In0.625Al0.125Ga0.25P/In0.625Al0.375As interface on a (001) InP substrate by HSE06 + spin-orbit coupling => electron barrier from the first layer into the second -0.184 eV, hole barrier from the first layer into the second -0.191 eV, calculated first layer's gap 1.52 eV, calculated second layer's gap 1.15 eV
CdSe/ZnTe interface on a (001) GaSb substrate by HSE06 + spin-orbit coupling => electron barrier from the first layer into the second 1.35 eV, hole barrier from the first layer into the second -0.780 eV, calculated first layer's gap 1.39 eV, calculated second layer's gap 1.96 eV [experiment: the interface of ZnTe with CdSe: conduction band offset = 1.35 eV (ZnTe's edge is the higher, film), valence band offset = 0.64 eV (ZnTe's edge is the higher, film)]
InAs0.6875Sb0.3125/AlAs0.125Sb0.875 interface on a (001) Al0.75Ga0.25Sb substrate by HSE06 + spin-orbit coupling (remark: a layer has next to no gap) => electron barrier from the first layer into the second 1.26 eV, hole barrier from the first layer into the second 0.177 eV, calculated second layer's gap 1.44 eV
In0.1875Al0.125Ga0.6875As/Al0.625Ga0.375As0.8125P0.1875 interface on a (001) GaAs substrate by HSE06 + spin-orbit coupling => electron barrier from the first layer into the second 0.257 eV, hole barrier from the first layer into the second 0.436 eV, calculated first layer's gap 1.23 eV, calculated second layer's gap 1.92 eV
PbSn0.5Ti0.5O3/K0.5Na0.5SbO3 on K0.5Na0.5SbO3(001) by a dielectric-dependent hybrid + spin-orbit coupling (remark: this method failed a lab check: barrier for electrons) => electron barrier from the first layer into the second -2.02 eV
InAs0.3125P0.6875/In0.625Ga0.375As interface on a (001) InP substrate by HSE06 + spin-orbit coupling => electron barrier from the first layer into the second -0.224 eV, hole barrier from the first layer into the second -0.260 eV, calculated first layer's gap 1.02 eV, calculated second layer's gap 0.536 eV
GaAs0.625P0.375/Al0.1875Ga0.8125As0.75P0.25 interface on a (001) GaAs substrate by HSE06 + spin-orbit coupling => electron barrier from the first layer into the second 0.0513 eV, hole barrier from the first layer into the second 0.0747 eV, calculated first layer's gap 1.61 eV, calculated second layer's gap 1.73 eV
Si0.46875Ge0.53125/Si0.03125Ge0.96875 interface on a (001) Si substrate by HSE06 + spin-orbit coupling => electron barrier from the first layer into the second 0.185 eV, hole barrier from the first layer into the second -0.460 eV, calculated first layer's gap 0.758 eV, calculated second layer's gap 0.483 eV
β-Al0.5In0.5GaO3/β-Al0.25In0.25Ga1.5O3 interface on a (001) β-Ga2O3 substrate by a dielectric-dependent hybrid + spin-orbit coupling => electron barrier from the first layer into the second 0.0290 eV, calculated first layer's gap 4.81 eV, calculated second layer's gap 5.04 eV
In0.8125Al0.1875P/In0.875Al0.125As on InP(001) by HSE06 + spin-orbit coupling => electron barrier from the first layer into the second -0.544 eV, hole barrier from the first layer into the second -0.532 eV, calculated first layer's gap 1.68 eV, calculated second layer's gap 0.600 eV
Al0.1875Ga0.8125N/In0.3125Al0.6875N on Al0.1875Ga0.8125N(0001) by HSE06 + spin-orbit coupling => electron barrier from the first layer into the second -0.462 eV, calculated first layer's gap 3.60 eV
ZnS0.3125Te0.6875/Zn0.25Cd0.75Se on InP(110) by HSE06 + spin-orbit coupling => electron barrier from the first layer into the second -0.771 eV, hole barrier from the first layer into the second 0.556 eV, calculated first layer's gap 1.72 eV, calculated second layer's gap 1.51 eV
GaAs/In0.125Al0.875As on GaAs(001) by HSE06 + spin-orbit coupling => electron barrier from the first layer into the second 0.135 eV, hole barrier from the first layer into the second 0.429 eV, calculated first layer's gap 1.30 eV, calculated second layer's gap 1.87 eV
InAs0.5Sb0.5/In0.3125Ga0.6875Sb interface on a (001) Al0.5625Ga0.4375Sb substrate by HSE06 + spin-orbit coupling => electron barrier from the first layer into the second 0.483 eV, hole barrier from the first layer into the second -0.222 eV, calculated first layer's gap 0.0755 eV, calculated second layer's gap 0.336 eV
Zn0.875Cd0.125Se/Zn0.75Mg0.25Se0.6875Te0.3125 interface on a (001) Zn0.875Cd0.125Se substrate by HSE06 + spin-orbit coupling => electron barrier from the first layer into the second 0.245 eV, hole barrier from the first layer into the second -0.394 eV, calculated first layer's gap 2.14 eV, calculated second layer's gap 1.99 eV
Si0.5Ge0.5/Si interface on a (110) Si0.5Ge0.5 substrate by HSE06 + spin-orbit coupling => electron barrier from the first layer into the second -0.300 eV, hole barrier from the first layer into the second 0.283 eV, calculated first layer's gap 0.991 eV, calculated second layer's gap 0.975 eV [experiment: the interface of Si with Si0.5Ge0.5: conduction band offset = 185 meV (Si0.5Ge0.5's edge is the higher, film, 298 K, strain-symmetrized superlattice, I-V transport), valence band offset = 240 meV, or 0.24 eV (Si0.5Ge0.5's edge is the higher, film, strained, on Si0.75Ge0.25 buffer, error 60 meV, in situ x-ray photoemission)]